According to PBEsol ΔSCF on r2SCAN+rVV10 geometries, a surface Cu atom (bonded to 9 Cu, and to N of the adsorbate; 0.1 Å above the adsorbate-free surface's top heavy atom; one of 3 alike) beside reacted FNO (split into F (on Cu) and NO (on Cu)) on bare Cu(111) (coverage 1.14 per nm²) (remark: its lab check passed, but had no case like this; other products may be lower) has a core-level Cu 2p3/2 binding energy (from the Fermi level, calibrated to one measured line) of 932.86 eV and a core-level Cu 2p3/2 binding-energy shift (relative to the substrate's own line) of 0.05 eV.